First-principles data

DFT-r2SCAN gives a neutral Ga-on-As antisite (GaAs) (site 2 of 2) in Ga8As3Sb5 (space group Amm2) (32-atom cell) a mean outward shift of the defect site's first shell of neighbours of -0.028 Å and a largest shift of a host atom of 0.065 Å.